Calculated properties

| crystal | symmetry | system | method | result |
|---|---|---|---|---|
| rhombohedral Al4N2PAs | No. 160 | - | DFT-PBEsol | theoretical band gap 0.0 eV |
| rhombohedral Ti2WZr2C5 | No. 166 | at a pressure of 16 GPa | DFT-r2SCAN | volume 11 Å³ per atom |
| tetragonal Bi2Pb4O | No. 139 | - | vdW-DF | density of states within about 0.2 eV of the Fermi level 0.221 states/eV per atom |
| rhombohedral CdInSb | No. 160 | - | DFT-r2SCAN | density of states within about 0.2 eV of the Fermi level 0.395 states/eV per atom |